DFT results

Rb₃I₂Br (space group Immm, No. 71) was studied in r2SCAN+rVV10, where its theoretical least direct gap with spin-orbit coupling equals 4.11 eV. Within r2SCAN, CuInHfS₃ (space group Cmcm, No. 63) is found to have a theoretical least direct gap with spin-orbit coupling of 0.98 eV. orthorhombic zinc tin nitride (space group Pna2₁, No. 33) was studied in r2SCAN, where its theoretical least direct gap with spin-orbit coupling equals 0.53 eV. C₁₆H₂₂F₄I₂N₂ (space group P-1, No. 2) was studied in r2SCAN+rVV10, where its theoretical least direct gap with spin-orbit coupling equals 3.87 eV. Within r2SCAN, LiSb₄F₁₃ (space group I-4, No. 82) is found to have a theoretical least direct gap with spin-orbit coupling of 5.28 eV. Within r2SCAN+rVV10, TlSrTeI (space group R3m, No. 160) is found to have a theoretical least direct gap with spin-orbit coupling of 2.41 eV. Within r2SCAN+rVV10, silver tetraiodozincate (space group I-42m, No. 121) is found to have a theoretical least direct gap with spin-orbit coupling of 2.24 eV. Sr₂AsI (space group R-3m, No. 166) was studied in r2SCAN+rVV10, where its theoretical least direct gap with spin-orbit coupling equals 1.83 eV.